First-principles data

Compound; Symmetry; System; Functional; Remark; Result
CoAgCu4; P4mm; -; HSE06; doubtful: it includes the strain energy of another functional's geometry; formation energy 0.08 eV per atom
Sn2O3; C2/m; freestanding sheet, thickness 1 layer; HISS; -; "calculated smallest direct gap 3.164 eV; hole mass (harmonic mean over directions) 0.836 m_e"
Co3Pt4Ni; I4/mmm; neutral Co vacancy (next to 4 Ni and 8 Pt), 32-atom cell; r2SCAN; -; "density of states within about 0.4 eV of the Fermi level 0.817 states/eV per atom; spin polarisation near the Fermi level -59.30 %; net spin moment of the cell 32.84 μB; largest spin moment on one atom 2.251 μB"
VB3(001) surface; C2/m; thickness t = 16.5 Å; HSE06; -; work function 4.41 eV
AuAlSe2; I-42d; -; GW (G0W0@HSE06); -; calculated band gap 1.40 eV
Sc4ZrNi5; P4/mmm; -; r2SCAN; -; density of states within about 0.2 eV of the Fermi level 0.751 states/eV per atom
Au4Ag5In; -; slab cut parallel to the (100) plane, slab thickness of about 7 Å, indexed in the ordered cell, Ag atoms nearest the surface replaced with Li; LDA; doubtful; density of states within about 0.2 eV of the Fermi level 0.245 states/eV per atom
MnRu3(001) surface; Pmmn; thickness t = 9.2 Å; PET-OMat-S (machine-learned potential); -; surface energy 2.61 J/m²